With ωB97X-D3(BJ), we obtain for the precursor complex in the gas-phase ligand metathesis of SnCl₂ with In(CH₃)₃ giving Sn(CH₃)Cl and In(CH₃)₂Cl (in the singlet electronic state) an In–Cl distance (bond formed in the reaction) of 4.35 Å and an indium-chlorine bond order from Mayer analysis for the bond that the reaction forms of 0.02.
With harmonic transition-state theory on r2SCAN+rVV10//rev-vdW-DF2, we obtain for CO₂* dissociation to CO* + O* on O/Ir(211) with an initial coverage of 9.1 O atoms/nm² (supercell area of 1.09 nm²) (remark: the same calculation in rev-vdW-DF2 missed its lab check on clean surfaces' barriers; the layer has a lower arrangement that the search missed; the layer rearranges into a higher form than its reference, and a lower one may exist; the search may have missed a lower arrangement of the layer) a log10 kf(200 °C) in s⁻¹ of 0.3, a log10 kf(300 °C) in s⁻¹ of 2.0, a log10 kf(400 °C) in s⁻¹ of 3.2 and a log10 of the reactive uptake coefficient at 300 °C, excluding site blocking by the layer of -8.6.
Calculations on the aqueous conversion of [Co(C6H4O7)(H2O)3]⁻ (octahedral, singlet, ligand bound by 1 alcohol O and 2 carboxyl O) to [Co(C6H5O7)(OH)(H2O)2]⁻ (octahedral, singlet, ligand bound by 1 alcohol O and 2 carboxyl O, protonated at carboxyl O) (balanced by liquid water; ligand, in any protonation state: citrate) with ωB97M-V/SMD//B3LYP-D4 with no outer waters (remark: not checked against measurements) yield a ΔG°(25 °C) of 1.8 kJ mol⁻¹.
Calculations on vacancy-assisted K migration in tantalum disilicide (P6₂22) (substitutional on the Si site, paired with a Si vacancy, chemical potentials limited by the elemental phases or spontaneous vacancy formation, competing compounds neglected) with optB86b-vdW on r2SCAN geometries (remark: the same calculation in r2SCAN missed its lab check; diffusion in real samples may be far faster) yield an Ea for diffusion, equilibrium cv, Ta-rich of 1.88 eV and an Ea for diffusion, equilibrium cv, Si-rich of 2.56 eV.
With HSE06 on r2SCAN geometries, we obtain for an H atom (of a hydroxyl; nearest O at 0.980 and 2.02 Å; its O has Ga at 1.85 Å (which has 4 O), Zn at 2.11 Å (5 O)) at interstitial H (charge -1; as a hydroxyl; nearest metals Ga at 2.3 Å, Zn at 2.5 Å, Zn at 2.8 Å, Ga at 2.9 Å and In at 2.9 Å) in amorphous In-Ga-Zn oxide (In:Ga:Zn = 2:3:1) (remark: such values missed their lab check, which had only other elements; a learned potential made the glass; it may ionize in a larger cell; metals trap two of the electrons, and in HSE06 such forms are almost never as stable as charge +1) a C_Q(²H) of 0.254 MHz and a η (EFG) of 0.05.
Calculations on an O atom (bonded to 3 In and 1 Ga; 2.83 Å from the defect) at an O vacancy holding one H (charge +1; as H on metal; the missing O was bonded to 2 In and 1 Ga; nearest metals Ga at 1.9 Å, In at 2.1 Å, In at 2.4 Å, Ga at 3.0 Å and In at 3.1 Å) in amorphous In-Ga mixed oxide with a molar In-to-Ga ratio of 2:1 with r2SCAN meta-GGA (remark: not checked against measurements; a learned potential made the glass; without the cell's charged background, about 0.2 eV higher per unit of positive charge; with the core hole its sign may differ) yield an initial-state O 1s binding energy relative to the average for oxygen in the defect-free film of 0.34 eV and an initial-state oxygen 1s core-electron binding energy minus that of the same atom without the defect of 0.17 eV.
Calculations on the reaction OH(surface) + 1/2 Br2(g) → Br(surface) + 1/2 O2(g) + 1/2 H2(g) on AlN(10-10), with one OH on each top Al and one H on each top N, after replacing 1.1 OH per nm² by Br (0.93 nm² cell) with r2SCAN+rVV10 (remark: not checked against measurements; the starting surface has a lower form) yield an average ΔE of reaction over the coverage range from zero to the present coverage of 1.78 eV.
With PBEsol on rescaled r2SCAN geometries, we obtain for Al₃Hf (I4/mmm) (D0₂₂ phase) (remark: not checked against measurements) a bulk ballistic conductance per unit area along [11̄1̄] at room temperature of 0.485 ×10¹⁵ S/m².
Calculations on the reaction of the OH⁻ anion with Ge(SiH₃)(OH)F–SiH₃ (model compound for SiGe) that cleaves the Ge–Si linkage in water (associative attack at 1 molar etchant, with 3 more water molecules included explicitly) with LC-ωPBE-D3(BJ)/SMD//B3LYP-D4 (remark: this method missed its lab check; the change with temperature is unreliable; ωB97M-V's barriers for Ge and SiGe are far above those from measured etch rates) yield a per-bond log10 TST rate (rate in s⁻¹) for 1 M etchant at T = 80 °C of -1.5.
Calculations on atomic Ni on a single PtSe₂ sheet (1T polytype, isolated adatom) with r2SCAN+rVV10 yield a minimum adatom–Se distance in the ground-state adsorption geometry of 2.24 Å, a height h at the preferred adsorption site, above the top atom of the clean surface of 0.22 Å, a net atomic charge from Bader analysis at the most stable site of 0.38 e and an absolute value of the Hirshfeld-projected spin moment on the adatom, most stable site of 0.00 μ_B.
With HSE06 (partly with r2SCAN force constants) + T-matrix, we obtain for P incorporated on the Si sublattice in β-trisilicon tetranitride (P6₃/m) (q = -1, P displaced from the lattice site on relaxation, similar to a vacancy–interstitial complex) (remark: not checked against measurements; the defect's scattering is probably a little low; a charged defect's resonance can depend on the cell's size; this method makes the pure crystal's conductivity far too high) a lowest frequency of resonant phonon scattering, identified from phase shifts, sharp or broad of 5.4 THz.
Calculations on a Zn atom (bonded to 4 O at 1.89 to 2.07 Å) in amorphous oxide with a metal composition of In:Ga:Zn = 5:1:6 (sample 7, generated by quenching, no defect introduced) with HSE06 on r2SCAN geometries (remark: such values missed their lab check; a learned potential made the glass) yield a ⁶⁷Zn quadrupole coupling C_Q (eQV_zz/h) of -18.1 MHz.
With harmonic transition-state theory on rev-vdW-DF2, we obtain for the surface reaction HCOOH(ads) → HCOO(ads) + H(ads) on Cp-covered Ru(0001) (1.3 Cp nm⁻²) (supercell area of 1.59 nm²) (remark: this method missed its lab check on clean surfaces' barriers; any barrier to entering the layer is left out) a log10 of the reactive uptake coefficient at 300 °C, excluding site blocking by the layer of 0.0.
With r2SCAN+rVV10, we obtain for a top Ni atom (originally bonded to 5 F) carrying 2 py (py = pyridine) on (110) facet of NiF₂ (1.20 nm² supercell) (remark: a state may be metastable) a Bader charge q of the nickel atom of 1.38 e, a total Bader charge of the ligands of 0.29 e, an outward shift of the Ni atom of 1.26 Å, a shortest Ni–surface bond length of 2.04 Å and a Nb(Ni–surface), remaining of 3.
With DFT (PBEsol), we obtain for wurtzite GaN with 16.7% Ca and 16.7% Si on the cation sublattice ((0001)-oriented film at +2% biaxial strain, single Ga₃₂Ca₈Si₈N₄₈ special quasirandom structure, lowest unconstrained polarization-switching path found for 48 formula units) (remark: not checked against measurements) a polarization reversal barrier of 72.7 meV per formula unit.
With r2SCAN meta-GGA, we obtain for vacancy-assisted Zn migration in niobium trialuminide (I4/mmm) (Al-site substitutional–vacancy pair, vacancy also on the Al site) (remark: not checked against measurements; activation energies built on it missed their lab check) an in-plane migration barrier, (001) plane of 1.22 eV, an upper limit on the migration energy for diffusion in all three dimensions of 1.37 eV and an energy of the highest solute–vacancy exchange transition state above the lowest-energy solute–vacancy pair of 1.22 eV.
Calculations on a complex of a N-on-O antisite and B incorporated on the Si sublattice in disilicon dinitride oxide (Cmc2₁) (charge -1, spin 1/2, about C1 symmetry, nucleus: N with 1 B at 1.60 Å and 2 Si at 1.70 to 1.71 Å, 2.43 Å from the atom with the most spin) with HSE06 hybrid DFT yield a ¹⁴N principal hyperfine coupling constant (smallest in magnitude) of 12.4 MHz, a ¹⁴N HFC principal value Aii (second largest in magnitude) of 12.6 MHz, a largest-magnitude principal value of the ¹⁴N hyperfine tensor of 22.1 MHz and a core contribution to A_iso(¹⁴N) of -2.86 MHz.
With PBE0-D3(BJ)//ωB97X-D3(BJ), we obtain for the gas-phase ion-pair formation e⁻ + WOCl4(py) → WOCl4⁻ + pyridine⁺ + e⁻ (py: pyridine) (remark: not checked against measurements) a 0 K thermochemical threshold energy of 6.38 eV.
With r2SCAN molecular dynamics, we obtain for the recoil ejection of Ti from the surface of TiN(100) after 1.4 per nm² N-to-3 F replacements on the bare surface (Ti launched straight out along the surface normal, E_recoil = 9.235 eV, 4×Ti-N + 1×Ti-F bonds, 2.04 Å under the highest atom, A = 0.71 nm², T = 0 K, one run) a potential energy gained by the system at time 87.82 fs of 7.03 eV, a potential energy gained by the system at time 107.47 fs of 7.22 eV, a potential energy gained by the system at time 132.73 fs of 7.58 eV and a potential energy gained by the system at time 160.8 fs of 7.50 eV.
With HSE06 hybrid DFT, we obtain for isolated niobium adatom on an unsupported 2H-MoS₂ monolayer (remark: the same atoms are lower as another defect; not checked against measurements) a binding energy of the free neutral atom to the sheet (positive if bound) of 2.11 eV.
With r2SCAN meta-GGA, we obtain for one impact of a neutral 50 eV Ar atom on Si0.5Ge0.5(100)-(2×1), with one Cl on each dimer atom (incident along the normal, aimed at a point 0.1 Å from the highest atom, which is Cl, on a line that passes 0.10 Å from Cl 2.0 Å above the top and 0.75 Å from Ge at the top, slab at 0 K, at the moment of the greatest force on the projectile) (remark: not checked against measurements; one trajectory, not a mean) a potential energy with respect to the substrate at rest and the projectile at infinite separation of 26.58 eV.
Calculations on a shorted capacitor of polar (Pca21) Hf0.5Zr0.5O2 (111) between Ir(111) electrodes (6 cation planes thick, ordered alloy, fcc Ir strained to fit the film, abrupt single-domain model, polarization counted from cubic fluorite, with 1/2 O removed and 1/2 F added for each outermost cation at its top interface, polarized away from the top interface) with r2SCAN+rVV10 (remark: not checked against measurements; includes any change in the interface's reconstruction) yield an energy change from the stoichiometric interface (relative to O2 and F2 at 0 K, uncorrected) of -0.62 eV per O replaced.
With r2SCAN+rVV10, we obtain for initially bare hexagonal La2O3(0001), after adsorbing 1.7 HF per nm² (1.20 nm² cell) (remark: a rebuilt layer, which a real surface needn't reach; from a provisional projection) an initial mean ICOHP of intact La–O backbonds, surface La later bonded to 1 added F of -3.25 eV and a mean ICOHP of the intact La–O back bonds after modification, for surface La bonded to 1 added F of -3.17 eV.
Calculations on the etch step *Ga + *AsH2 + HCl(g) → *Ga-Cl + AsH3(g) (HCl turning AsH2 into AsH3, with its Cl going to Ga; once the site has reacted with 2 HCl) on uncovered In₀.₅Ga₀.₅As (110) crystal face (cell area 1.46 nm²) with RPBE//r2SCAN+rVV10 (remark: not checked against measurements; a barrierless path may exist; a lower path may exist; the alloy is an ordered stand-in) yield an E_act (adsorbed reactants → TS) of 0.58 eV, an energy of the transition state with respect to the infinitely separated reactants of 0.52 eV and an E(TS) − E(adsorbed products) of 0.37 eV.